{"compound": "clean Ge(111)-2×2 adatom surface", "system": "neutral S atom on Ge's site, 1.66 nm² supercell", "method": "RPBE//r2SCAN+rVV10", "remark": "r2SCAN+rVV10 missed its lab check", "E_seg (layer 6 → layer 1, threefold site), negative if favorable [eV]": -1.87, "total-energy difference E_3rd layer − E_6th layer [eV]": -1.16}
{"compound": "clean Ge(111)-2×2 with adatoms", "system": "neutral N atom on Ge's site, 1.66 nm² cell", "method": "rev-vdW-DF2//r2SCAN+rVV10", "remark": "r2SCAN+rVV10 missed its lab check; may include the trapping of the dopant's carrier", "E_seg (layer 6 → layer 1, threefold site), negative if favorable [eV]": -1.24, "total-energy difference E_3rd layer − E_6th layer [eV]": -0.70}